Calculated properties

With r²SCAN+rVV10, we obtain for thallium borohydride in F-43m a theoretical band gap of 4.19 eV. In experiments on AgGaSe2 (chalcopyrite, I-42d), the band gap is 1.8 eV (298 K). With DFT-HSE06, we obtain for AGSe in P-4m2 a theoretical band gap of 0.95 eV.